Rb₂MgPu₂Se₆ (#12) by r²SCAN+rVV10 -> formation energy relative to the convex hull 57 meV/atom, cohesive energy 4.01 eV per atom, D_calc 5.49 g/cm^3, formation energy with SOC -1.566 eV per atom
C₂H₇O₈P₂Yb (#2) by r²SCAN+rVV10 -> mean Yb Bader volume 12.5 Å^3, mean H Bader volume 3.8 Å^3, mean C Bader volume 9.1 Å^3, mean P Bader volume 3.5 Å^3, mean O Bader volume 16.8 Å^3